O-covered TiN(111) (1 ML O in the sites the next N layer would occupy), 1/3 of the O carrying H, reaction Ru(PhEt)(Et-chd) → C16H21Ru* + H* (by C-H scission; Ru(PhEt)(Et-chd) = (1-ethyl-1,4-cyclohexadiene)(ethylbenzene)ruthenium), 0.93 nm² cell by RPBE//r2SCAN+rVV10 (remark: r2SCAN+rVV10 missed its lab check on barriers; crowded by its periodic images) → activation barrier from the adsorbed state 3.17 eV, transition-state energy relative to the separated reactants 3.67 eV
monoclinic HfO2(-111) hydroxylated to 2.3 OH/nm² at terminal sites and 2.3 OH/nm² at bridging sites, reaction Ru(dmbd)(CO)3 → RuC9H10O3* (in which the surface's O-H bond parts; Ru(dmbd)(CO)3 = tricarbonyl(2,3-dimethylbutadiene)ruthenium), 1.31 nm² cell by HSE06-D3(BJ)//r2SCAN+rVV10 (remark: r2SCAN+rVV10 missed its lab check on barriers) → activation barrier from the adsorbed state 0.89 eV, transition-state energy relative to the separated reactants -0.24 eV
bare TaN(100) (cubic, distorted), reaction MoCl5 → MoCl4* + Cl* at a full inhibitor layer of 3-hexyne (bound by hexyne → C6H9* + ½ H2; 3.2 per nm²), 1.54 nm² cell by rev-vdW-DF2//r2SCAN+rVV10 (remark: not checked against measurements; from a constrained structure, not a true saddle; its electronic state is in doubt; the adsorbed precursor is ionized, so this holds only at about one per cell; the ideal slab's distortion is peculiar to this cell; the inhibitors move aside, over an unknown barrier; the top may be a constrained point on the way into the layer) → activation barrier from the adsorbed state 2.10 eV
clean cobalt (0001) surface, reaction C2H3O2* + H2O → AcOH + OH* at a full inhibitor layer of acetic acid (bound by AcOH → C2H3O2* + ½ H2; 6.8 per nm²), 1.47 nm² cell by r2SCAN+rVV10 (remark: this method missed its lab check on layers' densities and losses; from a constrained structure, not a true saddle) → activation barrier from the adsorbed state 0.63 eV, transition-state energy relative to the separated reactants -0.02 eV